Calculated properties

| compound | space group | case | theory | tensile surface stress τ averaged over in-plane directions [N/m] |
|---|---|---|---|---|
| Hf2MnCo | P4/mmm | (100) surface, ending in half a plane of Hf over MnCo | DFT (r2SCAN) | 1.9 |
| Ti3Cu4(110) surface | I4/mmm, no. 139 | outermost layer Ti3Cu4, subsurface Ti3Cu4 | DFT (r2SCAN) | 2.1 |
| CoPd2Pt2(103) surface | I4/mmm, no. 139 | outermost layer a half layer of Co, subsurface Pt | DFT (r2SCAN) | 2.3 |
| Sc2O2Te(103) surface | I4/mmm, no. 139 | outermost layer O, subsurface Sc2Te | DFT (r2SCAN) | 1.5 |
| YScAl4(100) surface | F-43m, no. 216 | outermost layer a half layer of Sc, subsurface 2 Al | DFT (r2SCAN) | 1.0 |
| LaRhIn2(010) surface | Cmcm, no. 63 | outermost layer La, subsurface 2 In | DFT (r2SCAN) | 1.8 |
| Pd5Ge(110) surface | C2/m, no. 12 | outermost layer Pd, subsurface Pd and Ge | DFT (r2SCAN) | 2.3 |
| RbZn2(HPO4)(PO4) | P-1, no. 2 | (001) face, outermost layer H, subsurface O and PO | DFT (r2SCAN) | 0.2 |
| Ba3Ru2O7(001) surface | I4/mmm, no. 139 | outermost layer O, subsurface Ba | DFT (r2SCAN) | 1.2 |
| FeTe2(111) surface | Pa-3, no. 205 | outermost layer 3 Te, subsurface Te | DFT (r2SCAN) | 1.0 |
| Fe2InO4(20-1) surface | P2/c, no. 13 | outermost layer O, subsurface Fe, O, O, In, O, Fe and O | DFT (r2SCAN) | 1.7 |
| LiIO3 | Pna21 | (110) surface, ending in LiO over Li | DFT (r2SCAN) | -0.3 |